Calculations on a complex of a substitutional Mn impurity at the Ga site and the Ga vacancy (Mn_Ga–V_Ga) in wurtzite gallium(III) nitride (P6_3mc, hexagonal) (charge -3, spin 2, about Cs symmetry, nucleus: Ga with 4 N at 1.90 to 1.95 Å, 3.23 Å from the atom with the most spin) with r2SCAN on HSE06 geometries (remark: may be spin-contaminated) yield a nuclear quadrupole coupling constant (NQCC) of gallium-69 of -11.1 MHz and an atomic spin population (Voronoi partitioning) of 0.011 electrons. With DD-PBE0 on HSE06 geometries, we obtain for a complex of a substitutional Li impurity at the Ga site and a substitutional Ti impurity at the Ga site (Li_Ga–Ti_Ga) in β-gallia (charge 0, spin 1/2, on the Ga site with 4 O at a mean 1.84 Å and the Ga site with 6 O at a mean 2.00 Å, about C1 symmetry, nucleus: Ga with 4 O at 1.83 to 1.86 Å, 3.31 Å from the atom with the most spin) (remark: the sign means little, as η is near 1) a nuclear quadrupole coupling constant (NQCC) of gallium-69 of 16.2 MHz.